Within r²SCAN, Y2Cu4AgGa3 (P-4m2, #115) is found to have an average QTAIM charge of Y of 1.76 e, an average QTAIM charge of Cu of -0.53 e, an average QTAIM charge of Ag of -0.52 e and an average QTAIM charge of Ga of -0.29 e.